Simulation summary

MnGa14AlO24 (P1, no. 1) by r2SCAN → ρ_calc 5.72 g/cc, energy relative to competing phases 9 meV per atom, cohesion energy 5.02 eV/atom
LiW11Mo4 (Pm), no spin by r2SCAN → ρ_calc 16.01 g/cc, cohesion energy 6.86 eV/atom, total density of states (TDOS) at EF 0.826 per eV per atom
TbRhSn (P-62m, no. 189) by r2SCAN → ρ_calc 10.02 g/cc, energy relative to competing phases -68 meV per atom, total density of states (TDOS) at EF 0.68 per eV per atom
Y3CuGe3 (Imm2, no. 44) by r2SCAN → ρ_calc 6.04 g/cc, energy relative to competing phases 61 meV per atom, cohesion energy 4.81 eV/atom, total density of states (TDOS) at EF 0.50 per eV per atom
Be15CoS16 (I-43m, no. 217) by r2SCAN → ρ_calc 2.49 g/cc, energy relative to competing phases 11 meV per atom, cohesion energy 4.56 eV/atom
ordered Sr0.5Ca0.5N (C2/m, no. 12) by r2SCAN → ρ_calc 3.25 g/cc, energy relative to competing phases 5 meV per atom, cohesion energy 4.15 eV/atom
Mg2Pd5Pt4 (P-1) by revTPSS → ρ_calc 13.75 g/cc, total density of states (TDOS) at EF 1.03 per eV per atom
CaCdO2 (Pnma, no. 62) by r2SCAN → ρ_calc 5.71 g/cc, energy relative to competing phases 62 meV per atom, cohesion energy 4.40 eV/atom